First-principles data

Calculations on a neutral Al vacancy (5-fold site) in La2AuZn4Al3 (space group P-4m2) (30-atom cell) with r2SCAN+SOC yield a mean density of states in a window of roughly ±0.4 eV centred on E_F of 0.490 states/eV per atom.
Calculations on the (11-20) surface of Ba2MgAu (space group R3m, No. 160) (19.0 Å film) with PET-OMat-S (machine-learned potential) yield a surface energy of 0.32 J/m2.
With r2SCAN, we obtain for a neutral Ga vacancy (next to 2 Ga) in La3Ga3Ge (space group Imm2) (35-atom cell) a mean density of states in a window of roughly ±0.4 eV centred on E_F of 0.751 states/eV per atom.
With PBEsol, we obtain for SrCaWO5 (space group P1, No. 1) an orientationally averaged electronic relative permittivity ε_r,∞ of 3.610 and a static refractive index n(0) averaged over directions of 1.900.
With LDA, we obtain for the (001) surface of Ta3Al2C (space group P4_132, No. 213) (8.8 Å film) (remark: doubtful: it includes the strain energy of another functional's geometry) a surface energy of 3.34 J/m2.
Calculations on the (100) surface of In2Ga3AsSb4 (space group Imm2, No. 44) (8.7 Å film) with PET-OMAD-S (machine-learned potential) yield a surface energy of 0.45 J/m2.
Calculations on the (110) surface of HoOH (space group F-43m, No. 216) (9.2 Å film) with HSE06 yield a magnetic moment per atom of 1.33 μ_B/atom.
Calculations on a Pb dopant on a La site in low-temperature orthorhombic La2NiO4 (25% Pb) with r2SCAN yield a mean density of states in a window of roughly ±0.4 eV centred on E_F of 0.084 states/eV per atom, a near-E_F spin polarization of 94.78 %, a total spin magnetic moment of the cell of 3 Bohr magnetons and a highest spin magnetic moment among all atomic sites of 1.327 Bohr magnetons.
With PBEsol+DMFT, we obtain for MgY2Rh (space group P4/mmm, No. 123) a largest lasting magnetic moment of any d shell in the paramagnetic regime of 0.036 Bohr magnetons and a maximum instantaneous local moment of a d shell of 1.200 Bohr magnetons.
With vdW-DF, we obtain for the (001) surface of LiInSi2O6 pyroxene (10.1 Å film) a CBM depth below vacuum of 4.36 eV.
With r2SCAN+D3(BJ), we obtain for a 2D sheet of Sn2S3Te (space group C2/m, No. 12) (1 layer) a CBM depth below vacuum of 5.30 eV.
With r2SCAN, we obtain for the (110) surface of SnSi3C2Ge2 (space group Fmm2) (4.9 Å film) a CBM depth below vacuum of 4.08 eV.
Calculations on a Cu dopant on a Mg site in MgPtO3 (space group R3c, No. 161) (1 in 8) with r2SCAN (remark: doubtful) yield an absorption index k at 589 nm of 0.485.
Calculations on the (110) surface of TaNbWMo (space group P4mm, No. 99) (6.8 Å film) with LDA yield an E_vac − E_F of 4.93 eV.
With r2SCAN+rVV10, we obtain for Rb6Ag3Cr3Se2Cl16 (space group P1, No. 1) (far pair) (remark: doubtful) a computed maximum gap around the Fermi energy of 0.376 eV and a computed energy separation between the highest filled and lowest empty states of 0.356 eV.
With r2SCAN+SOC, we obtain for Mg2HgZnS4 (space group P3m1, No. 156) an electron band mass of 0.21 m_0.